Computed values

Within HSE06 on r2SCAN geometries, an O atom (bonded to 1 In and 2 Ga at 1.84 to 2.11 Å) in InGaZnO4 (amorphous, low density, 5.53 g/cm³) (melt-quench model no. 8, without defects) (remark: such values missed their lab check; a learned potential made the glass) is found to have a quadrupole coupling C_Q of ¹⁷O of 5.56 MHz.
An O atom (bonded to 2 Ga and 2 Zn; to 1 Ga and 2 Zn without the defect; 2.40 Å from the defect) at an O vacancy (charge 0; the missing O was bonded to 3 Ga; nearest metals Ga at 1.4 Å, Ga at 1.5 Å, Ga at 2.1 Å, Ga at 3.2 Å and Ga at 3.3 Å) in a-GaZnO (Ga:Zn = 5:1) was studied in HSE06 on r2SCAN geometries (remark: such values missed their lab check; a learned potential made the glass; the sign means little, as η is near 1), where its quadrupole coupling C_Q of ¹⁷O equals -2.42 MHz.
An O atom (bonded to 2 In and 1 Ga; 2.46 Å from the defect) at an O vacancy holding two H (charge 0; as two H on metals; the missing O was bonded to 4 In; nearest metals In at 1.9 Å, In at 2.2 Å, In at 2.4 Å, In at 2.4 Å and Ga at 3.4 Å) in amorphous InGaZnO_x (In/Ga/Zn molar ratio 3/1/2) was studied in LAK on r2SCAN geometries (remark: such values missed their lab check; a learned potential made the glass), where its quadrupole coupling C_Q of ¹⁷O equals 3.87 MHz.
An O atom (neighbours Ga at 1.84 Å (which has 4 O), Ga at 1.96 Å (5 O), Zn at 2.02 Å (4 O); 1.92 Å from the defect) at an O vacancy (charge +2; the missing O was bonded to 2 Ga and 1 Zn; nearest metals Ga at 1.9 Å, Ga at 2.0 Å, Zn at 2.2 Å, Zn at 3.1 Å and Ga at 3.2 Å) in amorphous Ga-Zn oxide (Ga:Zn = 1:1) was studied in r²SCAN (remark: such values missed their lab check; a learned potential made the glass), where its quadrupole coupling C_Q of ¹⁷O equals 5.43 MHz and its field-gradient asymmetry η equals 0.75.
An O atom (bonded to 4 In; 2.90 Å from the defect) at an O vacancy holding two H (charge +2; as one H on metal and a hydroxyl; the missing O was bonded to 3 In and 1 Zn; nearest metals Zn at 1.9 Å, In at 2.1 Å, In at 2.2 Å, In at 2.4 Å and In at 3.6 Å) in amorphous InGaZnO_x (In/Ga/Zn molar ratio 4/1/1) was studied in HSE06 on r2SCAN geometries (remark: such values missed their lab check; a learned potential made the glass), where its quadrupole coupling C_Q of ¹⁷O equals 1.45 MHz.
An O atom (bonded to 2 In and 1 Zn at 1.86 to 2.07 Å) in amorphous InGaZnO_x (In/Ga/Zn molar ratio 5/1/3) (melt-quench model no. 4, without defects) was studied in r²SCAN (remark: such values missed their lab check; a learned potential made the glass), where its quadrupole coupling C_Q of ¹⁷O equals 4.01 MHz and its field-gradient asymmetry η equals 0.44.
Within HSE06 on r2SCAN geometries, an O atom (bonded to 2 In and 1 Zn; 3.51 Å from the defect) at an O vacancy (charge 0; the missing O was bonded to 1 In, 1 Ga and 1 Zn; nearest metals In at 1.1 Å, Zn at 1.8 Å, Ga at 2.9 Å, Zn at 3.1 Å and Zn at 3.3 Å) in amorphous InGaZnO_x (In/Ga/Zn molar ratio 1/1/4) (remark: such values missed their lab check; a learned potential made the glass) is found to have a quadrupole coupling C_Q of ¹⁷O of 5.92 MHz.
An O atom (bonded to 1 In, 2 Ga and 1 Zn; to 1 In, 1 Ga and 1 Zn without the defect; 3.87 Å from the defect) at interstitial H (charge -1; as a hydroxyl; nearest metals Ga at 2.3 Å, Zn at 2.6 Å, Ga at 2.7 Å, Zn at 2.9 Å and Zn at 3.3 Å) in amorphous InGaZnO_x (In/Ga/Zn molar ratio 1/3/2) was studied in r²SCAN (remark: such values missed their lab check; a learned potential made the glass; metals trap two of the electrons, and in HSE06 such forms are almost never as stable as charge +1), where its quadrupole coupling C_Q of ¹⁷O equals 2.63 MHz and its field-gradient asymmetry η equals 0.81.